Simulation summary

| Formula | System | Functional | Remark | log₁₀[p_gas(25 °C)/bar] | log₁₀[p_gas(100 °C)/bar] | log₁₀[p_gas(400 °C)/bar] |
|---|---|---|---|---|---|---|
| single Cl atom inserted into amorphous Ru₇₂B₂₈ | mean over cells, most stable site half filled in equilibrium with ideal Cl2 gas | RPBE on rescaled r2SCAN geometries | not checked against measurements; a most stable site has a host atom moved to another place, and a lower one may have been missed; a site's energy may be too low, if the glass itself settled; a cell of the glass isn't fully settled; a learned potential made the glass | 86.5 | 71.0 | 43.5 |
| single Ar atom inserted into amorphous Ta₃₆Si₁₄N₅₀ | mean over cells, most stable site half filled in equilibrium with ideal Ar gas | RPBE on rescaled r2SCAN geometries | not checked against measurements; the glass itself settled at a site, which makes this unsure; a most stable site has a host atom moved to another place, and a lower one may have been missed; a learned potential made the glass | 60.5 | 49.7 | 30.5 |
| single H atom inserted into amorphous Ta₅₀Si₂₀N₃₀ | mean over cells, most stable site half filled in equilibrium with ideal H2 gas | PBEsol on rescaled r2SCAN geometries | not checked against measurements; a learned potential made the glass | -2.8 | -0.8 | 2.7 |